Simulation summary

AsBiGa2 (#160), (11-20) facet, 10.5 Å thick layer
functional: DFT-LDA
surface energy γ: 0.51 J/m2

ordered Sc0.5In0.5N (#123), (110) facet, 9.1 Å thick layer
functional: PET-MAD-S 1.6 (machine-learned potential)
surface energy γ: 1.13 J/m2

TiNbGe4 (F222), (110) surface, 4.3 Å film
functional: r²SCAN
surface energy γ: 1.12 J/m2

germanium dioxide (GeO2) (#141), (001) facet, 11.4 Å thick layer
functional: rigid-ion Morse (force field)
surface energy γ: 1.64 J/m2

ordered TiGe0.5Si1.5 (#5), (100) facet, 6.4 Å thick layer
functional: SevenNet-0 (machine-learned potential)
surface energy γ: 1.30 J/m2

NiTi2 (#225), (111) facet, 13.5 Å thick layer
functional: MEAM (force field)
surface energy γ: 2.41 J/m2

ordered AlP0.5As0.5 (#115), (100) facet, 13.9 Å thick layer
functional: PET-MAD-S 1.6 (machine-learned potential)
surface energy γ: 0.91 J/m2

AuBe (P213), (001) surface, 7.0 Å film
functional: GGA-PBE
remark: doubtful: it includes the strain energy of another functional's geometry
surface energy γ: 1.48 J/m2